| Formula | Theory | d_min(adatom–Mo) at the lowest-energy adsorption site [angstrom] | Vertical distance above the outermost atom of the clean surface, at the minimum-energy site [angstrom] | q_Bader at the most stable adsorption site [e] | abs(μ_spin) on the adatom (Hirshfeld, lowest site) [μB] |
|---|---|---|---|---|---|
| a single C adatom on Mo(110) | r2SCAN+rVV10 | 1.99 | 0.42 | -1.41 | 0.00 |